First-principles data

r²SCAN predicts that Mo4VNb in P4/mmm, no. 123 has a modulus of elasticity in shear of 101 GPa, an elastic modulus (E) of 266 GPa, a Poisson ratio of 0.32, a density of 9.38 g/cm^3, a bulk modulus of 243 GPa and a universal anisotropy factor A_U of 0.47.

r²SCAN predicts that InYLa in P63/mmc, no. 194 has a Re ε_r at 633 nm wavelength of -0.19 and an imaginary relative permittivity (2nk) at 633 nm of 19.

r²SCAN gives ZrMg7 in Fm-3m, no. 225 a C11 of 53.6 GPa, a C12 of 42.9 GPa and a C44 of 41.5 GPa.

r²SCAN gives Co2NiPtAl4 in R-3m a V_zz(Co) of 0.00 ×10²¹ V/m², a V_zz(Ni) of -0.43 ×10²¹ V/m², a Ni quadrupolar asymmetry parameter η_Q of 0.00, a Ni quadrupolar coupling magnitude of 1.68 MHz and a highest ν_NQR(Ni) of 0.838 MHz.